Simulation summary

compound & space group & case & method & result \\
\hline
Au4 Sc1 Zr3 & I4mm & - & r2SCAN+SOC & volume 20 Å³ per atom \\
As4 Be1 Ge2 Zn1 & I-4 & -0.5% axial strain in the [110] direction & GGA-PBEsol & theoretical smallest direct gap 0.739 eV \\
Au1 Ni1 Sb2 & P-3m1 & - & r²SCAN & density of states within about 0.2 eV of the Fermi level 0.397 states/eV per atom; mean Fermi velocity 7.325 10⁵ m/s; Drude plasma energy (mean over directions) 6.040 eV; Drude plasma energy (in the basal plane) 6.460 eV; Drude plasma energy (along c) 5.099 eV; resistivity times mean free path, ρλ (mean over directions) 11.99 10⁻¹⁶ Ω m² \\
Ir2 La1 Ta2 & I4/mmm & - & PET-MAD-S 1.6 (machine-learned potential) & lowest optical phonon at the zone centre (negative if imaginary) 79.08 cm⁻¹ \\